Calculated properties

When the Cu(Ni) defect in Li4NiHg2Sn (R3m) (1/4 substitution) is calculated with DFT (PBEsol), the density of states within about 0.4 eV of the Fermi energy is 0.332 states/eV per atom.